First-principles data

Cd3Se2Te (P3m1) (+3% biaxial strain in the (0001) plane, other dimensions held) was studied in MACE-MPA-0+D3(BJ) (machine-learned potential), where its lowest optical phonon at the zone centre (negative if imaginary) equals 27.04 cm⁻¹.
Within SevenNet-l3i5 (machine-learned potential), ZnSn4S5 (I4/mmm, #139) is found to have a lowest optical phonon at the zone centre (negative if imaginary) of -124.0 cm⁻¹.
chalcopyrite AgInSe2 (I-42d) (+2% biaxial strain in the (001) plane, other dimensions held) was studied in LDA, where its lowest optical phonon at the zone centre (negative if imaginary) equals 34.78 cm⁻¹.
Within PBE, rock-salt scandium bismuthide (+1% [111] uniaxial strain) is found to have a lowest optical phonon at the zone centre (negative if imaginary) of 178.3 cm⁻¹.
Within PET-OMAD-S+D3(BJ) (machine-learned potential), alpha-quartz silicon dioxide ((0001) in-plane biaxial strain of -2%) is found to have a lowest optical phonon at the zone centre (negative if imaginary) of 136.6 cm⁻¹.
Zn2STe (P-4m2, #115) ((001) in-plane biaxial strain of -1%) was studied in PBE, where its lowest optical phonon at the zone centre (negative if imaginary) equals 68.36 cm⁻¹.
Within MACE-MPA-0 (machine-learned potential), W7Co (Cmmm) is found to have a lowest optical phonon at the zone centre (negative if imaginary) of 98.10 cm⁻¹.
Within PET-OMat-S (machine-learned potential), zinc silicon nitride (ZnSiN2) (P3m1, #156) (biaxially strained by +2.4% in the (0001) plane, cell otherwise fixed) is found to have a lowest optical phonon at the zone centre (negative if imaginary) of 182.5 cm⁻¹.
A 2D form of arsenic(III) sulfide (As2S3) (uniaxially strained in-plane by +2%, normal to a shortest lattice vector) was studied in PET-MAD-S 1.6 (machine-learned potential) (remark: doubtful: it relaxed to a cell whose proportions differ from the given one's by over 8%), where its lowest optical phonon at the zone centre (negative if imaginary) equals 35.36 cm⁻¹.
A sheet of HfZrS2Se2 (+1% biaxial strain in its plane) was studied in PET-OMat-S+D3(BJ) (machine-learned potential), where its lowest optical phonon at the zone centre (negative if imaginary) equals 51.06 cm⁻¹.
Within PET-OMAD-S (machine-learned potential), InGaSb2 (R-3m) is found to have a lowest optical phonon at the zone centre (negative if imaginary) of 62.40 cm⁻¹.
Within MACE-MPA-0 (machine-learned potential), LuPb2NbO6 (P4/mmm, #123) is found to have a lowest optical phonon at the zone centre (negative if imaginary) of -268.7 cm⁻¹.
Within PBEsol, BaSi (Cmcm) (at 1 GPa) is found to have a lowest optical phonon at the zone centre (negative if imaginary) of 75.98 cm⁻¹.
Within Stillinger-Weber (force field), Hg5S4Se (Cm, #8) is found to have a lowest optical phonon at the zone centre (negative if imaginary) of 53.09 cm⁻¹.
Li4MoFe3P4 (Amm2, #38) was studied in SevenNet-l3i5 (machine-learned potential), where its lowest optical phonon at the zone centre (negative if imaginary) equals 77.82 cm⁻¹.
MgZnHf2O6 (R3, #146) was studied in SevenNet-l3i5 (machine-learned potential), where its lowest optical phonon at the zone centre (negative if imaginary) equals 90.95 cm⁻¹.
RuNiSi2 (P2_1, #4) was studied in SevenNet-l3i5 (machine-learned potential), where its lowest optical phonon at the zone centre (negative if imaginary) equals 106.2 cm⁻¹.
β-Mg3As2 (P-3m1) was studied in PET-OMAD-S (machine-learned potential), where its lowest optical phonon at the zone centre (negative if imaginary) equals 108.7 cm⁻¹.
Within SevenNet-l3i5 (machine-learned potential), HgAlInO2Se2 (C2) is found to have a lowest optical phonon at the zone centre (negative if imaginary) of -29.30 cm⁻¹.
MgBeO2 (P3m1, #156) (+1% [1-100] uniaxial strain) was studied in PBEsol, where its lowest optical phonon at the zone centre (negative if imaginary) equals 215.9 cm⁻¹, its mean electronic relative permittivity equals 3.127 and its long-wavelength refractive index (mean over directions) equals 1.768.
Co3Ir2Si10 (R-3m, #166) was studied in PBEsol, where its lowest optical phonon at the zone centre (negative if imaginary) equals 48.84 cm⁻¹.
InAlAsBi (P3m1, #156) was studied in PBE, where its lowest optical phonon at the zone centre (negative if imaginary) equals 27.10 cm⁻¹.
Within LDA, orthorhombic dimolybdenum carbide (P = 5 GPa) is found to have a lowest optical phonon at the zone centre (negative if imaginary) of 149.1 cm⁻¹.
Within PBE, a 2D form of aluminium chloride (AlCl3) (isotropic in-plane strain of +1%) is found to have a lowest optical phonon at the zone centre (negative if imaginary) of 103.1 cm⁻¹.